Calculations on an O atom (bonded to 2 In, 1 Ga and 1 Zn; to 2 In and 2 Ga without the defect; 1.54 Å from the defect) at an O vacancy (charge +2; the missing O was bonded to 2 In and 2 Zn; nearest metals In at 1.8 Å, Zn at 2.0 Å, Zn at 2.3 Å, In at 3.0 Å and Ga at 3.3 Å) in amorphous In-Ga-Zn oxide (In:Ga:Zn = 2:3:1) with HSE06 on r2SCAN geometries (remark: such values missed their lab check; a learned potential made the glass) yield a ¹⁷O quadrupolar coupling constant C_Q of 1.51 MHz.

With RPBE on r2SCAN geometries, we obtain for Nb on Al's site in ScAl (space group Pm-3m) (remark: not checked against measurements) a dissolution energy of Nb with elemental bulk Nb and Al as reference states of 0.24 eV.

With PBE0-D3(BJ) on r2SCAN+rVV10 geometries, we obtain for the reaction La-O + H2 → La-H + H-O of one molecule with one La-O bond in LaAlO3 with an amorphous structure (at a representative 2.68 Å La–O bond, with the attacked La coordinated by 6 O, and the leaving O by 1 Al and 3 La at 92°, 100° and 141° to that bond) (remark: the same calculation in r2SCAN+rVV10 missed its lab check on reaction energies; a learned potential made the glass; other bonds change too; the search is unsure in glasses with a metal; the attacked bond doesn't fully break) a ΔE_r with respect to the isolated gas molecule and the empty glass host (exothermic if < 0) of 1.25 eV.

Calculations on solute Cd atoms in cubic ZrC (zirconium carbide) (space group Fm-3m, cubic) (chemical-potential range limited by precipitation of the pure elements or by vacancies forming spontaneously, without other compounds as competing phases) with RPBE on r2SCAN geometries (remark: not checked against measurements) yield a Zr-rich equilibrium activation enthalpy of interstitial diffusion, with its most stable site as the zero of energy of 6.63 eV and a C-rich equilibrium activation enthalpy of interstitial diffusion, with its most stable site as the zero of energy of 5.85 eV.